Simulation summary

1. Sc4Zr3O12 (P-1): r2SCAN shifted to the HSE06 gap optical absorption edge at 1 μm⁻¹ (direct transitions only) 5.91 eV, computed blueshift of the absorption onset from the bandgap 0.09 eV, optical absorption edge at 10 μm⁻¹ (direct transitions only) 6.20 eV, α_direct at λ = 589 nm 0.00 per μm, limiting efficiency of a 0.5-micrometre-thick solar cell based on the direct absorption spectrum 0.0 %
2. Cs2TiF5 (Pmmm): r2SCAN+U enthalpy of formation -3.42 eV/atom
3. Y2ZnGa3 (Imm2): r²SCAN occupation n_4p per Ga atom 2.5, Ga 4p-band center vs. E_F (occupied states) -2.73 eV
4. BaPd2InGa intermetallic (P4/nmm, tetragonal): r²SCAN enthalpy of formation -0.67 eV/atom
5. delta-CaTeO3: r2SCAN+rVV10 average Bader charge of Ca 1.63 e, average Bader charge of Te 2.31 e, average Bader charge of O -1.31 e
6. C14H9BrO3S (P21, monoclinic): r2SCAN+rVV10 Br quadrupolar coupling magnitude 567 MHz, max. NQR freq. (Br) 284 MHz
7. La4NiPt intermetallic (P21/m, monoclinic): r²SCAN B/G 2.95, P-wave velocity V_P 2.72 km/s, speed of sound (transverse waves) 1.32 km/s, average acoustic velocity 1.48 km/s, Debye temperature (Θ_D) 143 K, theoretical minimum κ_L 0.31 W/m·K
8. NiPt2Zn intermetallic (Pmmm, orthorhombic): r²SCAN occupation n_3d per Ni atom 8.7, Ni 3d-band center vs. E_F (occupied states) -2.05 eV, occupation n_5d per Pt atom 9.2, Pt 5d-band center vs. E_F (occupied states) -3.43 eV, occupation n_3d per Zn atom 10, Zn 3d-band center vs. E_F (occupied states) -7.31 eV